Computed values

compound	space group	functional	largest electrons' part of the Pockels coefficient [pm/V]
Ag4TiSe4	I-42m	r2SCAN and r2SCAN+rVV10	4.80
ordered W0.5Mo0.5O3	R3m, no. 160	r²SCAN	6.69
InAuMg2Se4	I-42m, no. 121	r2SCAN and r2SCAN+rVV10	0.48
Ti8SrBa7O24	I4mm, no. 107	r²SCAN	2.07